DFT results

Crystal & Symmetry & Case & Method & Remark & a_iso(¹⁷O) [MHz] & Anisotropic part b of the ¹⁷O hyperfine interaction (A∥ = a_iso + 2b) [MHz] \\
\hline
monoclinic hafnium oxide & #14 & F-Sc pair (FO–ScHf), charge +1, spin 1/2, on the O site with 3 Hf at a mean 2.08 Å, about C1 symmetry, nucleus: O with 3 Hf at 2.05 to 2.12 Å, 2.72 Å from the atom with the most spin & r²SCAN on HSE06 geometries & in a test radical the isotropic part was over 25% off the all-electron value & -8.29 & -10.5 \\